Computed values

Within B2GP-PLYP-D3(BJ)//ωB97X-D3(BJ), the gas-phase dissociative electron attachment e⁻ + BMe2(NHtBu) → BMe2 + NHtBu⁻ (remark: not checked against measurements) is found to have a 0 K thermochemical threshold energy of 4.74 eV.
Within DFT-r2SCAN, the 12 O atoms (those within 4 Å of the defect) at interstitial H (charge -1; as H on metal; nearest metals In at 1.9 Å, In at 2.0 Å, In at 2.9 Å, In at 3.1 Å and In at 3.1 Å) in non-crystalline In₂O₃ (remark: not checked against measurements; a learned potential made the glass; usually not the lowest form at this charge; without the cell's charged background, about 0.2 eV higher per unit of positive charge) is found to have a mean O 1s binding energy shift in the initial-state approximation, relative to the same atoms without the defect of -0.05 eV.
the gas-phase dissociation Al(OEt)2 → Al(OEt) + OEt was studied in CCSD(T)//ωB97X-D3(BJ) (remark: not checked against measurements; a structure keeps a stray imaginary mode), where its 0 K bond dissociation energy equals 2.73 eV.
F_O in amorphous In-Ga-Zn-O (In:Ga:Zn = 1:3:6) (O site, originally CN = 3 with r(O–Ga) = 1.82, 1.83 Å and r(O–Zn) = 1.98 Å) was studied in HSE06 (relaxed in HSE06) (remark: a learned potential made the glass; not checked against measurements; one site in one model), where its energy change on filling the oxygen vacancy from ½F₂ (charge 0 before and +1 after, Fermi level at the conduction band edge, negative if favourable) equals -3.54 eV and its energy change on filling the oxygen vacancy from ½F₂ (charge +2 before and +1 after, Fermi level at the conduction band edge, negative if favourable) equals -4.96 eV.
The reaction O-H* + Si(OH)(OtBu)3 → O-Si(OH)(OtBu)2* + tBuOH (Si(OH)(OtBu)3 = tris(tert-butoxy)(hydroxy)silane) on amorphous SiO₂ surface bearing 4.1 OH groups per nm² (1.45 nm² surface unit cell, gas-phase pressure of 10 Pa) was studied in transition-state theory on rev-vdW-DF2//r2SCAN+rVV10 (remark: this method missed its lab check on sticking probabilities; one patch of a glass that a learned potential made; the slab has a lower form; with estimated vibrations), where its log k (base 10, k in s⁻¹) for the surface reaction from the adsorbed state at 250 °C equals -1.8.
Within DFT-r2SCAN, a pair made of nitrogen on the oxygen site and an oxygen vacancy (N_O–V_O) in Si₂N₂O (disilicon dinitride oxide) [Cmc2₁] (charge +1, atom: N with 3 Si at 1.65 to 1.76 Å, 2.7 Å from the defect) is found to have a N Bader charge q (ground state) of -2.29 e and a Bader charge difference Δq of N (defective minus pristine crystal) of 0.02 e.
Within LAK ΔSCF on r2SCAN geometries, a Ga atom (neighbours O at 1.81, 1.83, 1.84 and 1.86 Å; nearest metal Zn at 3.03 Å) in low-density non-crystalline InGaZnO₄ (mass density 5.53 g/cm³) (undefected host, quenched structure no. 1) (remark: not checked against measurements; a learned potential made the glass) is found to have a ΔBE(Ga 2p) relative to the Ga mean in the defect-free film of -0.71 eV.
near-interface regular Hf–O bond, a-HfO₂ on a-In₂O₃ (2.0 Å into the amorphous HfO2 from interface 1, total charge 0, reaction: Hf-O + H2 → Hf-H + H-O) was studied in RPBE (remark: one path at one site in one model; an end point may not be fully relaxed; the path dips below its end; the products have a lower arrangement; not checked against measurements), where its Ea,rev equals 0.58 eV and its reaction energy equals 1.04 eV.